Calculated properties

the gas-phase reaction YCl2(OtBu) → YCl2 + OtBu was studied in PBE0-D3(BJ), where its length of the Y-O bond to the dissociating ligand before dissociation equals 1.965 Å, its total Wiberg-Mayer bond order to the leaving ligand equals 1.05, its inverse compliance constant of the breaking bond equals 351 N/m, its q_Bader(LG), reactant (LG = leaving group) equals -0.67 e and its vertical bond dissociation energy, electronic energy only equals 497 kJ mol⁻¹.
Within PBE0-D3(BJ), the gas-phase reaction YCl2(OMe) → YCl2 + OMe is found to have a length of the Y-O bond to the dissociating ligand before dissociation of 1.968 Å, a total Wiberg-Mayer bond order to the leaving ligand of 1.03, an inverse compliance constant of the breaking bond of 352 N/m, a q_Bader(LG), reactant (LG = leaving group) of -0.68 e and a vertical bond dissociation energy, electronic energy only of 489 kJ mol⁻¹.